crystal, case, theory, remark, "log10 of the rate coefficient in s⁻¹ for crossing the activation barrier from the adsorbed state, 25 °C", "log10 of the rate coefficient in s⁻¹ for crossing the activation barrier from the adsorbed state, 250 °C", "log10 of the rate coefficient in s⁻¹ for crossing the activation barrier from the adsorbed state, 600 °C"
SiO2(101) (α-cristobalite) with a surface hydroxyl density of 4.9 nm⁻² in the form of single silanols, "etch step (*O)3SiF + HF(g) + NH3(g) → (*O)2SiF2 + *OH + NH3(g) (HF breaking the Si-O back bond, with NH3 as the proton's relay), 1.63 nm² cell", transition-state theory on HSE06-D3(BJ)//r2SCAN+rVV10, r2SCAN+rVV10 missed its lab check on barriers; the products lie above the transition state, -8.0, 0.9, 5.6